- wurtzite CdSe (space group P63mc): DFT (LDA) lattice parameter a 4.260 Å, lattice parameter c 6.960 Å, density 5.812 g/cm3, ⟨d$_{NN}$⟩ 2.608 Å, shortest Se–neighbor distance in the first coordination shell 2.608 Å, maximum first-shell Se–neighbour separation r$_{max}$ 2.612 Å; vs measured: a = 4.309 Å (wurtzite, table headed low temperature), density 5.655 g/cm³ (hexagonal, single crystal, 298 K)